TiTa2B6 (titanium tantalum boride) in P6/mmm by r²SCAN => energy of formation -0.86 eV/atom
Ba6Ga2TeO12 in C2/m, (001) surface by r²SCAN+rVV10 => semilocal ionisation energy 3.47 eV, semilocal electron affinity 0.39 eV
K3TaO4 (potassium tantalum oxide) in Pmn21 by r²SCAN => net moment 0.00 μB/atom
Ni21B20 (nickel boride) in C2/m, (110) slab, NSP calculation by r²SCAN => surface energy 1.66 J/m2